DFT results

crystal, space group, method, N(E) within ~0.4 eV of E_F [states/eV per atom]
Fe3Ga2Si4, Cmcm, HSE, 0.139